DFT results

r²SCAN+U+rVV10 run on cesium tetrachlorochromate(II) in I4/mmm, No. 139 finished: C11 = 38.1 GPa, C12 = 16.0 GPa, C13 = 12.2 GPa, C33 = 48.1 GPa, C44 = 2.2 GPa, C66 = 15.1 GPa
r2SCAN meta-GGA run on K2CaPuO6 in Fm-3m finished: E above hull = 45 meV/atom, E_coh = 4.76 eV per atom, density = 4.90 g/cc, formation energy per atom including spin-orbit coupling = -2.432 eV per atom
r2SCAN meta-GGA run on Ga4Ni5Y2 in Fmmm, No. 69 finished: nearest-neighbour Ni–Ga distance = 2.34 Å, nearest-neighbour Y–Ga distance = 3.01 Å
r²SCAN+rVV10 shifted to the HSE06 gap run on NpGa2PbCl8 in P2/m, No. 10 finished: long-wavelength limit of the optical refractive index n∞ = 2.00, high-frequency relative permittivity = 3.98, real refractive index (589 nm) = 2.29, zero-frequency electronic birefringence Δn(0) = 0.147, double refraction for 589 nm light = 0.354, direct absorption edge (α = 1 μm⁻¹) = 2.03 eV
r²SCAN+rVV10 run on Pt4Ba3Sb4 in Immm, No. 71 finished: ρλ figure of merit along the worst transport axis = 79.1 ×10⁻¹⁶ Ω m²
r2SCAN meta-GGA run on Ni2YGe in P63/mmc, No. 194 finished: colour parameter L* = 73, a* value = 0.00, CIE 1976 b* coordinate = 5, CIELAB chroma = 5
r²SCAN+rVV10 run on ZnPd3Ba2Sb4 in P-4m2, No. 115 finished: absorptive part of the interband relative permittivity at 0.5 eV = 68, absorptive part of the interband relative permittivity at 0.75 eV = 33, absorptive part of the interband relative permittivity at 1 eV = 22, absorptive part of the interband relative permittivity at 1.25 eV = 16, absorptive part of the interband relative permittivity at 1.5 eV = 10, absorptive part of the interband relative permittivity at 2 eV = 7.7
r²SCAN+rVV10 run on C28H37N3O9 in P1, No. 1 finished: mean C Bader volume = 8.5 Å³, mean H Bader volume = 5.5 Å³, mean O Bader volume = 15.2 Å³, mean N Bader volume = 12.9 Å³